{"compound": "a-InGaZnO4 (low density, 5.24 g/cc)", "system": "O atom (neighbours Zn at 1.96 Å (which has 4 O), Zn at 1.98 Å (4 O), In at 2.19 Å (6 O), In at 2.22 Å (4 O); 2.51 Å from the defect) at an O vacancy (charge 0; the missing O was bonded to 2 In and 1 Zn; nearest metals In at 1.6 Å, In at 1.7 Å, Zn at 2.2 Å, Ga at 3.2 Å and Zn at 3.3 Å)", "method": "r²SCAN with half a core hole", "remark": "such values missed their lab check; a learned potential made the glass", "defect-induced shift of the same atom's O K-edge onset [eV]": -0.45, "O K-edge absorption centroid shift relative to the same atom without the defect [eV]": -0.26}